First-principles data

tantalum arsenide (I4₁md, #109)
functional: derived from our DFT code (r2SCAN) and from the RPA on formation and cohesion (on r2SCAN's orbitals)
absolute deviation of the functional's formation energy E_f from the RPA value: 0.00 eV atom⁻¹

Ti2VCN2 (Immm)
functional: derived from our DFT code (PBEsol) and from the RPA on formation and cohesion (on r2SCAN's orbitals)
absolute deviation of the functional's formation energy E_f from the RPA value: 0.09 eV atom⁻¹

Ti₅Si₃C (P6₃/mcm, #193)
functional: derived from our DFT code (r2SCAN) and from the RPA on formation and cohesion (on r2SCAN's orbitals)
absolute deviation of the functional's formation energy E_f from the RPA value: 0.07 eV atom⁻¹

LaPtC₂ (Amm2, #38)
functional: derived from VASP (r2SCAN) and from the RPA on formation and cohesion (on r2SCAN's orbitals)
absolute deviation of the functional's formation energy E_f from the RPA value: 0.08 eV atom⁻¹